DFT results

Task: estimate the BEEF-vdW on rev-vdW-DF2 geometries result for an ordered monolayer of the thiol C8H18S (R-SH → RS* + ½ H2, R = octyl) on bare (110)-oriented tungsten surface (coverage 4.04 molecules nm⁻², 2 per surface cell) (remark: not checked against measurements).
Answer: reaction energy per molecule relative to the uncoated surface and gas-phase molecules (negative = favorable) -2.58 eV and bare-surface work function Φ0 5.07 eV

Q: What does r2SCAN+rVV10 on rev-vdW-DF2 geometries give for an ordered monolayer of the carboxylic acid C9H18O2 (R-COOH → RCOO* + ½ H2, R = octyl) on bare (100)-oriented copper surface (coverage 4.51 molecules nm⁻², 2 per surface cell) (remark: not checked against measurements)?
A: The reaction energy per molecule relative to the uncoated surface and gas-phase molecules (negative = favorable) is -1.80 eV and the bare-surface work function Φ0 is 4.65 eV.

Task: estimate the r2SCAN+rVV10 on rev-vdW-DF2 geometries result for an ordered monolayer of the aminosilane C14H16F17NSi (O-H* + R-SiMe2(NMe2) → O-SiMe2R* + HNMe2, R = 1H,1H,2H,2H-perfluorodecyl) on hydroxylated α-Al2O3(0001), with 15.3 bridging OH per nm² (2.56 molecules per nm², 2 per cell) (remark: not checked against measurements).
Answer: reaction energy per molecule relative to the uncoated surface and gas-phase molecules (negative = favorable) -1.13 eV

Task: estimate the BEEF-vdW on rev-vdW-DF2 geometries result for an ordered monolayer of the phosphonic acid C8H19O3P (R-PO(OH)2 → RPO3* + H2, R = octyl) on bare (111)-oriented gold surface (coverage 3.92 molecules nm⁻², 2 per surface cell) (remark: not checked against measurements; without the herringbone reconstruction).
Answer: reaction energy per molecule relative to the uncoated surface and gas-phase molecules (negative = favorable) 1.20 eV and bare-surface work function Φ0 5.39 eV

Q: What does r2SCAN+rVV10 on rev-vdW-DF2 geometries give for an ordered monolayer of the sulfonic acid C12H26O3S (R-SO3H → RSO3* + ½ H2, R = dodecyl) on bare TiN(100) (4.48 molecules per nm², 2 per cell) (remark: not checked against measurements)?
A: The reaction energy per molecule relative to the uncoated surface and gas-phase molecules (negative = favorable) is -3.92 eV and the bare-surface work function Φ0 is 2.78 eV.

Q: What does BEEF-vdW on rev-vdW-DF2 geometries give for an ordered monolayer of the phosphonic acid C4H11O3P (R-PO(OH)2 → RPO3H* + H*, R = butyl, H* on a surface anion) on bare (101) surface of anatase TiO2 (coverage 5.17 molecules nm⁻², 2 per surface cell) (remark: not checked against measurements; protons moved, so the layer isn't quite the equation's product)?
A: The reaction energy per molecule relative to the uncoated surface and gas-phase molecules (negative = favorable) is -1.48 eV.

Task: estimate the BEEF-vdW on rev-vdW-DF2 geometries result for an ordered monolayer of the alkene C12H7F17 (Si-H* + R-CH=CH2 → Si-CH2CH2R*, R = 1H,1H,2H,2H-perfluorodecyl) on Si(111), with one H on each top Si atom (3.13 molecules per nm², 2 per cell) (remark: not checked against measurements).
Answer: reaction energy per molecule relative to the uncoated surface and gas-phase molecules (negative = favorable) -2.06 eV

Q: What does rev-vdW-DF2 give for an ordered monolayer of the silanetriol C8H20O3Si (O-H* + R-Si(OH)3 → O-Si(OH)2R* + H2O, R = octyl) on hydroxylated (0001) surface of α-quartz SiO2 (geminal silanols, 9.7 OH/nm²) (coverage 3.25 molecules nm⁻², 2 per surface cell) (remark: not checked against measurements; the silanes aren't cross-linked)?
A: The reaction energy per molecule relative to the uncoated surface and gas-phase molecules (negative = favorable) is -0.99 eV and the energy change per unit area on reaction of the gas with the uncoated surface (negative if energy is released) is -3.2 eV/nm².

Q: What does rev-vdW-DF2 give for an ordered monolayer of the phosphonic acid C11H25O3P (R-PO(OH)2 → RPO3H* + ½ H2, R = undecyl) on bare (0001)-oriented cobalt surface (coverage 3.17 molecules nm⁻², 1 per surface cell) (remark: not checked against measurements)?
A: The reaction energy per molecule relative to the uncoated surface and gas-phase molecules (negative = favorable) is -2.48 eV, the energy change per unit area on reaction of the gas with the uncoated surface (negative if energy is released) is -7.9 eV/nm² and the bare-surface work function Φ0 is 5.22 eV.

Task: estimate the rev-vdW-DF2 result for an ordered monolayer of the thiol C12H26S (R-SH → RS* + ½ H2, R = dodecyl) on bare (0001)-oriented ruthenium surface (coverage 4.54 molecules nm⁻², 2 per surface cell) (remark: not checked against measurements).
Answer: reaction energy per molecule relative to the uncoated surface and gas-phase molecules (negative = favorable) -3.13 eV, energy change per unit area on reaction of the gas with the uncoated surface (negative if energy is released) -14.2 eV/nm² and bare-surface work function Φ0 5.34 eV

Task: estimate the r2SCAN+rVV10 on rev-vdW-DF2 geometries result for an ordered monolayer of the carboxylic acid C13H26O2 (R-COOH → RCOO* + ½ H2, R = dodecyl) on bare (110)-oriented molybdenum surface (coverage 3.58 molecules nm⁻², 1 per surface cell) (remark: not checked against measurements; a carboxylate has bent over, and binds through its carbon too).
Answer: reaction energy per molecule relative to the uncoated surface and gas-phase molecules (negative = favorable) -3.50 eV

Q: What does BEEF-vdW on rev-vdW-DF2 geometries give for an ordered monolayer of the thiol C11H24S (R-SH → RS* + H*, R = undecyl, H* on a surface anion) on clean Cu2O(111) surface (coverage 3.23 molecules nm⁻², 1 per surface cell) (remark: not checked against measurements; a non-stoichiometric surface may be more stable; includes a rearrangement of the surface)?
A: The reaction energy per molecule relative to the uncoated surface and gas-phase molecules (negative = favorable) is -2.29 eV.

Task: estimate the rev-vdW-DF2 result for an ordered monolayer of the carboxylic acid C12H24O2 (R-COOH → RCOO* + H*, R = undecyl, H* on a surface anion) on (-111) face of bare monoclinic HfO2 (coverage 2.29 molecules nm⁻², 1 per surface cell) (remark: not checked against measurements).
Answer: reaction energy per molecule relative to the uncoated surface and gas-phase molecules (negative = favorable) -3.29 eV and energy change per unit area on reaction of the gas with the uncoated surface (negative if energy is released) -7.5 eV/nm²

Q: What does BEEF-vdW on rev-vdW-DF2 geometries give for an ordered monolayer of the phosphonic acid C8H19O3P (R-PO(OH)2 → RPO3H* + H*, R = octyl, H* on a surface anion) on bare wurtzite ZnO(10-10) (coverage 2.39 molecules nm⁻², 2 per surface cell) (remark: not checked against measurements; protons moved, so the layer isn't quite the equation's product)?
A: The reaction energy per molecule relative to the uncoated surface and gas-phase molecules (negative = favorable) is -3.43 eV.

Q: What does rev-vdW-DF2 give for an ordered monolayer of the phosphonic acid C18H39O3P (R-PO(OH)2 → RPO3H* + ½ H2, R = octadecyl) on bare (110)-oriented tantalum surface (coverage 5.21 molecules nm⁻², 2 per surface cell) (remark: not checked against measurements)?
A: The reaction energy per molecule relative to the uncoated surface and gas-phase molecules (negative = favorable) is -4.35 eV, the energy change per unit area on reaction of the gas with the uncoated surface (negative if energy is released) is -22.7 eV/nm² and the bare-surface work function Φ0 is 5.01 eV.

Task: estimate the optB88-vdW on rev-vdW-DF2 geometries result for an ordered monolayer of the phosphonic acid C18H39O3P (R-PO(OH)2 → RPO3H* + ½ H2, R = octadecyl) on bare (111)-oriented silver surface (coverage 3.47 molecules nm⁻², 1 per surface cell) (remark: not checked against measurements).
Answer: reaction energy per molecule relative to the uncoated surface and gas-phase molecules (negative = favorable) -3.26 eV